{"compound": "orthorhombic CdNaO4V", "space_group": "Cmcm, #63", "method": "r²SCAN", "distance to the next valence band [eV]": 0.15}
{"compound": "Mg6SiO8", "space_group": "Fm-3m", "method": "r²SCAN", "distance to the next valence band [eV]": 0.00}